Calculated properties

gaseous WFCl4, name: tetrachlorofluorotungsten; ωB97X-D3(BJ); largest ∠Cl–W–F: 125 degrees
step in which adsorbed Co(CO)3(NO) and adsorbed O react to give adsorbed Co(CO)2(NO) and adsorbed CO2 on Co(0001); r2SCAN+rVV10//rev-vdW-DF2 (remark: this method puts whole depositions too far uphill; a ligand is bound by another atom than usual); ΔrE for separately adsorbed species: 1.08 eV
rock-salt ZnO, stress-free, space group Fm-3m, pseudocubic axes a ≤ b ≤ c, single domain at 0 K and fixed strain; DFT-PBEsol (remark: not checked against measurements; the relaxation didn't fully converge; the gap is narrow, which makes responses unsure); ΔD/(ε0 ΔE) along c between E = ±1 MV/cm: 26.1; induced polarisation along the c axis at 1 MV/cm: 2.22 μC/cm2; Wst (1 MV/cm, E ∥ c): 1.11 J/cm³
gaseous i-C3F7CN⁻, doublet, much stretched, anion of: heptafluoroisobutyronitrile; ωB97X-D3(BJ); maximum Hirshfeld spin population ρs(F): 0.35; lowest Hirshfeld spin population on a single C atom: 0.01; maximum Hirshfeld spin population ρs(C): 0.37; Hirshfeld spin population on the N atom: 0.16
a-InGaZnO4, In atom (neighbours O at 2.13, 2.13, 2.18, 2.20, 2.23 and 2.37 Å; nearest metal Ga at 2.99 Å; 4.37 Å from the defect) at interstitial H (charge 0; as H on metal; nearest metals Zn at 1.7 Å, In at 2.2 Å, Ga at 2.7 Å, Ga at 3.1 Å and Ga at 3.2 Å); HSE06 on r2SCAN geometries (remark: a learned potential made the glass; the structure isn't a minimum in HSE06; this method's Ga and In couplings were 30 to 70% too small in two measured radicals; the isotropic part lacks core polarization; this form is never the stable one in HSE06); isotropic ¹¹⁵In HFCC: -21.9 MHz; smallest-magnitude principal value of the ¹¹⁵In hyperfine tensor: -21.3 MHz; ¹¹⁵In hyperfine interaction along the principal axis of second-strongest coupling: -22.0 MHz; A_max(¹¹⁵In) (hyperfine principal value of largest magnitude): -22.2 MHz
uncovered (110) face of tungsten, O atom (in OH; bonded to H, and to 3 W of the surface; one of 2 alike) of reacted H2O2 (split into 2 × OH (on W)), adsorption density 0.88 nm⁻²; r2SCAN on r2SCAN+rVV10 geometries (remark: other products may be lower); ground-state Bader charge of O: -1.34 e; Q_Bader of O (final state, incl. core-hole charge): -0.93 e; increase in the adsorbate's Bader electron population with the core hole (an overestimate of the charge transfer): 0.48
amorphous InGaZnO_x (In/Ga/Zn molar ratio 4/2/3), O atom (bonded to 4 In; 3.71 Å from the defect) at an O vacancy holding one H (charge +1; as H on metal; the missing O was bonded to 2 In and 2 Zn; nearest metals Zn at 1.8 Å, Zn at 1.9 Å, In at 2.0 Å, In at 2.6 Å and In at 3.7 Å); DFT-r2SCAN (remark: not checked against measurements; a learned potential made the glass; without the cell's charged background, about 0.2 eV higher per unit of positive charge; with the core hole its sign may differ); O 1s BE shift (initial state only) vs. mean O BE of the defect-free film: 0.43 eV; initial-state O 1s core-level shift (CLS) from the same atom's binding energy in the pristine structure: 0.18 eV
gas-phase reaction Sn(iPr)(NMe2)3 + NH3 → Sn(NH2)(NMe2)3 + C3H8; r2SCAN-D4//PBE0-D3(BJ) (remark: not checked against measurements); reaction enthalpy ΔHr at T = 298 K: -24.5 kJ/mol